Calculated properties

r2SCAN run on wurtzite AlN with Zn on 8.33% of the cation sites and Zr on 8.33% of the cation sites, (0001) film at -3% biaxial strain, one quasi-random Al40Zn4Zr4N48 cell, lowest unconstrained path found for polarization reversal in 48 formula units (remark: not checked against measurements) finished: switching barrier = 91.7 meV per formula unit
transition-state theory with Eckart tunneling on ωB97M-V//ωB97X-D3(BJ) run on gas-phase conversion of TaBr5 to Ta(SiCl3)Br4 via silylation by Si2Cl6 with release of SiBrCl3 (remark: not checked against measurements) finished: log10 of the rate constant in cm³ molecule⁻¹ s⁻¹ (100 °C, high-pressure limit) = -41.3, log10 of the rate constant in cm³ molecule⁻¹ s⁻¹ (200 °C, high-pressure limit) = -36.0, log10 of the rate constant in cm³ molecule⁻¹ s⁻¹ (300 °C, high-pressure limit) = -32.5, log10 of the rate constant in cm³ molecule⁻¹ s⁻¹ (400 °C, high-pressure limit) = -30.0
r2SCAN run on Ti5Si3 in P63/mcm, interstitial B, most stable site, B next to 6 Ti finished: Bader charge of B = -1.78 e, Bader volume of B = 14.5 Å³
ωB97M-V//ωB97X-D3(BJ) run on gas-phase dissociative ionization e⁻ + AsMe2(NEt2) → AsMe2 + NEt2⁺ (rearranged) + 2 e⁻ (remark: not checked against measurements) finished: thermochemical threshold energy at 0 K = 7.45 eV
rev-vdW-DF2 run on hydroxylated α-cristobalite SiO2(101) (single silanols, 4.9 OH/nm²), band of the Si-O stretch of O bonded to Hf and Si (mixed with the bend of OH bonded to Hf and Si; one mode per cell) at the reacting site after the step O-HfCl2(OH)* + H2O → O-HfCl(OH)2* + HCl (earlier: HfCl4 binds at O-H and loses Cl as HCl, then H2O replaces the grafted group's Cl with OH, releasing HCl), slab model with a cell area of 1.6 nm² (remark: not checked against measurements; the product may have lower forms) finished: infrared intensity (per cell, field normal to the surface) = 92 km/mol
transition-state theory on r2SCAN+rVV10 run on clean Pt(111), reaction OH* → O* + H* (ligand's decomposition on a metal; following H2O → OH* + H), 1.07 nm² simulation cell (remark: not checked against measurements; its electronic state is in doubt) finished: log10 of the rate constant of crossing the barrier in s⁻¹ (100 °C) = 0.5, log10 of the rate constant of crossing the barrier in s⁻¹ (200 °C) = 3.1, log10 of the rate constant of crossing the barrier in s⁻¹ (300 °C) = 4.9, log10 of the rate constant of crossing the barrier in s⁻¹ (400 °C) = 6.1
harmonic transition-state theory on rev-vdW-DF2 run on reaction Ni(Me-amd)2* → Ni(CH3NC(CH3)NCH2)(Me-amd)* + H* on Ni(111), Me-amd: N,N'-dimethylacetamidinate (remark: this method missed its lab check on barriers) finished: log10 of the forward rate constant in s⁻¹ (200 °C) = 8.1, log10 of the forward rate constant in s⁻¹ (300 °C) = 9.0, log10 of the forward rate constant in s⁻¹ (400 °C) = 9.6, log10 of the backward rate constant in s⁻¹ (300 °C, per site at unit coverages) = 6.1, log10 of the reaction probability per collision from the gas (300 °C) = 0.0
B3LYP-D4/C-PCM run on aqueous cleavage of the Si-O bond of Si(CH3)(OH)2-OH (a cluster model of a low-k organosilicate) by OH⁻, with 3 extra explicit water molecules and 1 M etchant, via an associative route (remark: this method missed its lab check) finished: Gibbs energy rise at 25 °C (between the two points that set ωB97M-V's barrier) = 59.1 kJ/mol
r2SCAN+rVV10 run on F-terminated m-HfO2(-111) (18.3 F nm⁻²), surface Hf atom (bonded to 7 O and F; 5.5 Å below the adsorbate-free surface's top heavy atom) beside intact adsorbed AlEt3, adsorbed at an areal density of 0.76/nm² (remark: the surface is metastable, as it has a lower form; partly dissociated, with a bond stretched by over 18%; a bond of the surface opens) finished: shortest bond length Hf-O = 2.05 Å, longest bond length Hf-O = 2.21 Å, bond length Hf-F = 2.55 Å
HSE06 ΔSCF on r2SCAN+rVV10 geometries run on hydroxyl-terminated hexagonal La2O3(0001) with a surface OH density of 10.0 nm⁻², surface O atom (bonded to 2 La, and to Zr of the adsorbate; 0.1 Å below the adsorbate-free surface's top heavy atom; one of 2 alike) beside the adsorbed product of the step O-H* + O-Zr(NMe2)3* → (O)2Zr(NMe2)2* + HNMe2 (earlier: Zr(NMe2)4 binds at O-H and loses NMe2 as HNMe2), adsorbed at an areal density of 0.83/nm² (remark: its lab check passed, but had no case like this; one of several forms of this termination; the surface is metastable, as it has a lower form; the product may have lower forms; a little less sure, as it converged slowly) finished: core-level O 1s binding energy (from the vacuum level of the adsorbate-free surface, calibrated to one measured line) = 532.40 eV
RPBE//r2SCAN+rVV10 run on initially bare rutile SnO2(110), after replacing 0.8 O per nm² by S, reaction O(surface) + 1/2 S2(g) → S(surface) + 1/2 O2(g), in-plane supercell area: 1.29 nm2 (remark: not checked against measurements; sensitive to the slab's thickness) finished: mean reaction energy (from zero up to this coverage) = 1.06 eV
r2SCAN-D4/SMD//B3LYP-D4 run on Si–C bond cleavage by aqueous NH2O⁻ in the low-k organosilicate cluster model Si(OH)2F-CH3, 3 added explicit waters, c(etchant) = 1 mol/L, associative path instead of the lowest path located (remark: this method missed its lab check) finished: Gibbs energy barrier at 25 °C (largest rise from the reactants or any minimum reached first) = 140.1 kJ/mol
rev-vdW-DF2//r2SCAN+rVV10 run on uncovered Cu2O (111) crystal face, etch step *Cu + *OH + HCl(g) → *Cu-Cl + H2O(g) (HCl turning OH into H2O; once the site has reacted with 1 HCl), lateral cell size: 1.24 nm² (remark: not checked against measurements; other bonds change too; the surface is metastable, as it has a lower form) finished: adsorption energy before reaction (negative if bound) = -0.41 eV, reaction energy (from the separated reactants to the separated products) = -1.00 eV, reaction energy (from the separated reactants to the separated products, at the best site found) = -1.00 eV, reaction energy (from the separated reactants to the adsorbed products, before desorption) = -1.28 eV, desorption energy of the gaseous product = 0.28 eV
TASK run on near-interfacial O_i defect in an a-HfO2/a-Al2O3 stack, a-HfO2 side, 4.4 Å from interface 2, nearest neighbors 1 Hf and 2 O (q = +2), 3 Hf (q = -2) (remark: one site in one model; one charge is only metastable; the glass itself may hold the carrier; the same calculation in HSE06 missed its lab check) finished: transition level above valence band of amorphous HfO2 (+1/0) = -0.10 eV
r2SCAN run on silicon in Fd-3m, interstitial Cl at a vacancy Frank partial dislocation, Burgers vector 1/3⟨111⟩, line along ⟨110⟩, fault plane (111), core structure: 5/7 ring, with every atom fourfold, one defect per 15.4 Å of line (remark: this method missed its lab check) finished: binding energy to the dislocation (positive if they attract, Fermi level 0.15 eV above the valence band) = 2.23 eV, binding energy to the dislocation (positive if they attract, Fermi level 0.54 eV above the valence band) = 2.31 eV
ωB97M-V/SMD//B3LYP-D4 with no outer waters run on aqueous conversion of [Ti(C6H4O2)2(OH)(H2O)]⁻ (distorted octahedral, singlet, ligand bound by 4 phenolic O) to [Ti(C6H4O2)2(OH)]⁻ (square pyramidal, singlet, ligand bound by 4 phenolic O), balanced by liquid water; ligand, in any protonation state: catecholate (remark: not checked against measurements) finished: standard Gibbs energy change at 25 °C = 2.5 kJ/mol
LAK on r2SCAN geometries run on amorphous Ga-Zn oxide (Ga:Zn = 1:5), Ga atom (bonded to 4 O; 3.53 Å from the defect) at an O vacancy holding one H (charge -1; as H on metal; the missing O was bonded to 2 Ga and 1 Zn; nearest metals Ga at 1.6 Å, Zn at 2.0 Å, Ga at 2.9 Å, Zn at 3.0 Å and Zn at 3.3 Å) (remark: such values missed their lab check; a learned potential made the glass; metals trap two of the electrons, and in HSE06 such forms are almost never as stable as charge +1) finished: quadrupole coupling C_Q of ⁷¹Ga = -17.3 MHz
DD-PBE0 on HSE06 geometries run on HZO in Pc, (Y_Hf–H_i) defect complex, polar orthorhombic phase, Hf and Zr in alternate (001) planes, charge -1, spin 1/2, about C1 symmetry, nucleus: Zr with 7 O at 2.10 to 2.30 Å and 1 H at 2.57 Å, with the most spin (remark: this charge is never the stable one) finished: net spin on the atom (in its Voronoi cell) = 0.329 electrons
HSE06//r2SCAN+rVV10 run on single V atom adsorbed on monolayer 1T-SnS2 (remark: the same calculation in r2SCAN+rVV10 missed its lab check on barriers; the program warned about an electronic state; may depend on the cell and k-mesh) finished: hopping diffusion barrier in the easiest direction = 1.135 eV
r2SCAN molecular dynamics run on initially bare cubic TaN(100), then modified (N replaced by O: 5.2 per nm²), recoil ejection of N from the surface, 11.41 eV N recoil perpendicular to and away from the surface, site 2.38 Å below the outermost atom, 4 N–Ta surface bonds, cell area 0.77 nm², 0 K, one run finished: greatest force pulling the N back = 5.53 eV/Å, rise of the N at the greatest force = 1.72 Å, angle of its flight from the normal (as the N comes clear) = 50 degrees, kinetic energy of its lateral motion (as the N comes clear) = 0.98 eV, kinetic energy of the slab (as the N comes clear) = 1.28 eV, largest displacement in the slab (as the N comes clear) = 0.42 Å
HISS run on O interstitial near the interface between Al2O3 and Ga-terminated GaAs(001), 0.5 Å into the GaAs from interface 2, the lower cation-terminated (001) face of GaAs against Al2O3, bonded to 1 As + 1 Ga at charge 0, bonded to 1 Al + 2 Ga at charge -2 (remark: one site in one model; shallow levels aren't counted; its depth differs with its charge) finished: stable charge with the Fermi level at the VBM of GaAs = 0.00 e, stable charge with the Fermi level at the CBM of GaAs = -2 e
HSE06 (partly with r2SCAN force constants) + T-matrix and Boltzmann transport run on β-gallium oxide in C2/m, Si_i center, q = +4, defect density 1×10²⁰ cm⁻³, without phonon-carrier scattering (remark: the same calculation in r2SCAN missed its lab check on dopants that give free carriers; the defect's scattering is probably a little low; rough, as a distortion around the defect is nearly unstable) finished: mean phonon-defect scattering rate (1.5 THz) = 110 ns⁻¹, mean phonon-defect scattering rate (2 THz) = 230 ns⁻¹, mean phonon-defect scattering rate (3 THz) = 310 ns⁻¹, mean phonon-defect scattering rate (4 THz) = 240 ns⁻¹, mean phonon-defect scattering rate (6 THz) = 230 ns⁻¹
r2SCAN + one-dimensional multiphonon theory with HSE06 coupling run on beta-Si3N4 in P63/m, O on N's site next to a vacancy of N, on the N site with 3 Si neighbours at a mean 1.73 Å and the N site with 3 Si neighbours at a mean 1.74 Å, net spin 0 μB at charge +2 and 1 μB at charge +1, in a metastable form at charge +1 (remark: one charge is never the lowest (negative U); the pair isn't bound at some charges; from an extrapolated curve; other routes probably dominate; such values missed their lab check badly, and real capture can be far faster) finished: direct multiphonon capture cross-section at 300 K (electron capture at charge +2) = 9.8e-21 cm²
optB88-vdW on rev-vdW-DF2 geometries run on bare Al(111), ordered monolayer of the phosphonic acid C10H6F17O3P (R-PO(OH)2 → RPO3H* + ½ H2, R = 1H,1H,2H,2H-perfluorodecyl), 2.42 molecules per nm², 1 per cell (remark: not checked against measurements; a thicker slab binds a little more weakly) finished: reaction energy per molecule (from the uncoated surface and the gas, negative if favourable) = -3.73 eV
CCSD(T)//ωB97X-D3(BJ) run on TaF5 + PH3 dissociation channel of the isolated TaF5(PH3) molecule (remark: not checked against measurements) finished: bond dissociation energy at 0 K = 0.59 eV
ωB97M-V/C-PCM//B3LYP-D4 run on the aqueous oxidation of the Ge-Si bond of Ge(SiH3)(OH)2-SiH3 (a cluster model of SiGe) by H2O2, 1 further explicit water, etchant at 1 mol/L, multistep oxidation (remark: this method missed its lab check; no saddle was found, so a constrained structure stands in for it; in ωB97M-V/SMD it lies below a neighboring minimum, so is no barrier from that side) finished: Gibbs energy of the second transition state relative to the separated reactants (Ge-Si breaks, 25 °C) = 87.7 kJ/mol
ωB97M-V//ωB97X-D3(BJ) run on EI channel yielding rearranged C5HF6O2⁺ and neutral TiCl3 from gas-phase TiCl3(C5HF6O2), with 2 electrons outgoing, hfac: hexafluoroacetylacetonato (remark: not checked against measurements) finished: thermochemical threshold energy at 0 K = 13.50 eV
ωB97M-V/SMD//B3LYP-D4 run on the fourth transition state in the aqueous cleavage of the Ge-O bond of GeF3-OSi(OH)3 (a cluster model of a silicate of Ge) by acid hydrolysis with H3O⁺, 3 further explicit waters, etchant at 1 mol/L, associative path; at this point: Ge-O breaks and 2 H transfers finished: Ge-O Wiberg bond order (bond to the leaving group) = 0.05, intrinsic atomic orbital charge on the central Ge = 1.88 e, intrinsic atomic orbital charge on the leaving O = -0.88 e
PBEsol ΔSCF on r2SCAN+rVV10 geometries run on clean Rh(111), C atom (in C8H13Pt; bonded to H, 2 C and Pt; one of 4 alike) of the adsorbed product of the step Pt(MeCp)Me3 → Pt(MeCp)Me2* + Me*, adsorbed at an areal density of 1.01/nm² (remark: not checked against measurements; the product may have lower forms; a charge-transfer final state, so the main line may lie higher) finished: core-level C 1s binding-energy shift (relative to C bonded to H, 2 C and Pt in gaseous Pt(MeCp)Me3, C-C 1.43 Å, C-Pt 2.33 Å, after adding the adsorbate-free surface's work function) = -0.60 eV
r2SCAN run on rutile GeO2 in P42/mnm, Nb on Ge's site (remark: the spin is unsure) finished: unpaired electrons (charge +1) = 0.0, unpaired electrons (charge 0) = 1
RPBE//rev-vdW-DF2 run on Rh(CH2CHCH2)(CO)2 on the Al/Rh-terminated RhAl(110) surface at an initial Rh adatom coverage of 15.8 nm⁻², periodic surface cell of 1.01 square nanometres (remark: the same calculation in rev-vdW-DF2 missed its lab check on clean surfaces; it may split as it lands) finished: adsorption energy (negative if bound) = -1.95 eV, change in adsorption energy from the clean surface (positive if weaker) = -0.48 eV
r2SCAN with a full core hole run on amorphous In-Zn oxide (In:Zn = 5:1), O atom (neighbours In at 2.09 Å (which has 4 O), In at 2.13 Å (4 O), In at 2.26 Å (6 O), In at 2.34 Å (6 O); 2.61 Å from the defect) at an O vacancy (charge +2; the missing O was bonded to 3 In and 1 Zn; nearest metals Zn at 2.5 Å, In at 2.6 Å, In at 2.7 Å, In at 2.7 Å and In at 3.0 Å), 1 eV broadening, energy scale calibrated to ZnO's measured peak (remark: such values missed their lab check; a learned potential made the glass) finished: onset of the O K-edge absorption (where the cross-section reaches 0.25 Mb) = 531.28 eV, centroid of the O K-edge absorption (over 528 to 548 eV) = 538.15 eV, peak energy of the O K-edge absorption (1st of 2 peaks) = 532.9 eV, peak energy of the O K-edge absorption (2nd of 2 peaks) = 538.8 eV